Calculated properties

Mo(CO)6 adsorbed on a full inhibitor layer of bis(dimethylamino)dimethylsilane (bound by SiMe2(NMe2)2 → SiC4H12N* + C2H6N*; 1.1 per nm²) on clean TiN(100) surface (10 Pa gas pressure, 1.78 nm² cell) was studied in transition-state theory on r2SCAN+rVV10 (remark: not checked against measurements; with estimated vibrations), where its lg θ_eq for molecular adsorption at 250 °C, with no reactions considered equals -8.7.
Within transition-state theory on r2SCAN+rVV10, the reaction Mo(CO)6 → Mo(CO)5* + CO* at a full inhibitor layer of aniline (bound by aniline → C6H6N* + ½ H2; 2.7 per nm²), less one molecule per cell, on bare W(110) (1.48 nm² cell, gas at 10 Pa) (remark: not checked against measurements; an upper limit; with estimated vibrations) is found to have a decadic logarithm of the reaction probability per incident molecule at 250 °C of 0.0.
Within transition-state theory on rev-vdW-DF2//r2SCAN+rVV10, (1,3-cyclohexadiene)(p-cymene)ruthenium adsorbed on clean (111) facet of Pt (supercell area of 1.07 nm²) (remark: this method missed its lab check on desorption; crowded by its periodic images; its electronic state is in doubt; the adsorbed molecule has a nearly broken bond) is found to have a k_B T² d ln k_des/dT for molecular desorption at 250 °C of 2.74 eV, a log10 of the first-order rate constant for molecular desorption in s⁻¹ at 150 °C of -12.2, a log10 of the first-order rate constant for molecular desorption in s⁻¹ at 250 °C of -6.0, a log10 of the first-order rate constant for molecular desorption in s⁻¹ at 350 °C of -1.7 and a log10 of the first-order rate constant for molecular desorption in s⁻¹ at 450 °C of 1.3.
The reaction Hf(NMe2)4 → C8H23HfN4* + H* (by C-H scission; Hf(NMe2)4 = tetrakis(dimethylamido)hafnium) at a full inhibitor layer of diethyl disulfide (bound by Et2S2 → 2 C2H5S*; 2.5 per nm²), less one molecule per cell, on clean (0001) facet of Ru (10 Pa gas pressure, 1.57 nm² cell) was studied in transition-state theory on optB88-vdW//r2SCAN+rVV10 (remark: not checked against measurements; an unconfirmed saddle; no path to this product was searched; with estimated vibrations), where its log10 of the backward rate constant (s⁻¹) at 250 °C equals 5.2.
The reaction O-H* + ZrCp(NMe2)3 → O-Zr(C5H5)(NMe2)2* + HNMe2 (ZrCp(NMe2)3 = (cyclopentadienyl)tris(dimethylamido)zirconium) at a full inhibitor layer of aniline (bound by aniline + OH* → C6H6N* + H2O; 4.2 per nm²) on amorphous HfO2 with 6.7 OH per nm² (1.19 nm² cell, gas at 10 Pa) was studied in transition-state theory on ωB97M-V//r2SCAN+rVV10 (remark: not checked against measurements; a surface atom is drawn up, over an unknown barrier; from a constrained structure, not a true saddle; one patch of a glass that a learned potential made; with estimated vibrations), where its Arrhenius activation energy for reaction from the adsorbed state (250 °C) equals 2.09 eV, its lg(k/s⁻¹) for the reaction starting from the adsorbed state, 250 °C equals -10.4, its log10 of the backward rate constant (s⁻¹) at 250 °C equals 9.7 and its decadic logarithm of the reaction probability per incident molecule at 250 °C equals -22.2.
Within rev-vdW-DF2//r2SCAN+rVV10, tris(tert-butoxy)(hydroxy)silane adsorbed on a full inhibitor layer of butanethiol (bound by BuSH → C4H9S* + ½ H2; 5.9 per nm²) on clean (110) facet of Mo (supercell area of 1.54 nm²) (remark: not checked against measurements) is found to have an adsorption energy for molecular (undissociated) adsorption, negative if favourable of -0.56 eV.
The reaction MoOCl4 → MoOCl4* (with its Mo=O added across a bond of the surface's Si, which opens) on F-terminated amorphous SiO2 (4.1 F nm⁻²) (10 Pa gas pressure, 1.45 nm² cell) was studied in transition-state theory on rev-vdW-DF2//r2SCAN+rVV10 (remark: this method missed its lab check on sticking probabilities; a higher saddle may lie on the way; one patch of a glass that a learned potential made; the slab has a lower form; with estimated vibrations), where its lg(k/s⁻¹) for the reaction starting from the adsorbed state, 250 °C equals 0.1.
Within HSE06-D3(BJ)//r2SCAN+rVV10, H2 adsorbed on amorphous WO3 with 4.1 OH per nm² (a model of tungsten's native oxide), carrying the product of O-H* + Ru(dmpd)2 → O-Ru(dmpd)* + Hdmpd (1.46 nm² cell) (remark: not checked against measurements; one patch of a glass that a learned potential made; the precursor's own reaction is doubtful) is found to have an adsorption energy for molecular (undissociated) adsorption, negative if favourable of -0.59 eV.